{"compound": "Ag2NiTeO6", "space_group": "Imma", "method": "r2SCAN+U", "net spin moment [μ_B/atom]": 0.00}